DFT results

Crystal	Space group	System	Method	Remark	Result
RhCu3Al6 intermetallic	P3m1	-	DFT (LDA)	-	DOS within ~0.4 eV of EF 0.198 states/eV per atom
Bi3InSb2Te9	-	two-dimensional structure	HISS	doubtful	IP 5.7 eV
PtCuAl4	C2/m	(001) surface, 14.1 Å film	SG4	doubtful: it includes the strain energy of another functional's geometry	γ_surf 2.0 J m⁻²
SrNi4In2	I4/mcm	-	BEEF-vdW	-	DOS within ~0.4 eV of EF 0.882 states/eV per atom